Computed values

* Zr4AuAs (P4/mcc), Nb substituting for Zr, 1 in 16: GAM (remark: doubtful: it includes the strain energy of another functional's geometry) substitution energy E_sub 0.66 eV